Calculated properties

Q³ α-cristobalite SiO2(101) surface (4.9 SiOH nm⁻²), band of the O-H stretch of hydrogen-bonded OH bonded to Si (one mode per cell) at the reacting site before the step O-HfCl3* + H2Se → O-HfCl2(SeH)* + HCl (earlier: HfCl4 binds at O-H and loses Cl as HCl), 1.6 nm² cell; DFT (PBEsol) (remark: such values missed their lab check in r2SCAN+rVV10); ν̃_harm: 3441 cm^-1
Si(100)-p(2×2) (clean, buckled dimers), band of the rock of CH3 bonded to Si (mixed with the antisymmetric Si-C stretch of CH3 bonded to Si; the 2nd highest in wavenumber of 3 such; one mode per cell) at the reacting site after the step SiMe3Cl → SiMe3* + Cl*, 1.2 nm² cell; DFT (PBEsol) (remark: the product may have lower forms); ν̃_harm: 719 cm^-1
ruthenium(0001) carrying a quarter monolayer of oxygen in hcp hollows, (2×2), band of the antisymmetric Ru-O stretch of O bonded to three Ru and Ti (one mode per cell) at the reacting site after the step TiCl4 → TiCl3* + Cl*, 1.0 nm² cell; r2SCAN+rVV10 (remark: such values missed their lab check in r2SCAN+rVV10; the product may have lower forms); ν̃_harm: 329 cm^-1
β-Si3N4(0001) with 6.0 NH2 and 6.0 NH per nm², band of the rock of NH2 bonded to Si (mixed with the antisymmetric Si-N stretch of NH bonded to two Si; 3 modes per cell) at the reacting site before the step N-H* + Hf(OMe)4 → N-Hf(OMe)3* + MeOH, 1.5 nm² cell; rev-vdW-DF2 (remark: such values missed their lab check in r2SCAN+rVV10; less sure, as it couples to atoms that were held); intensity-weighted mean harmonic frequency: 876 cm^-1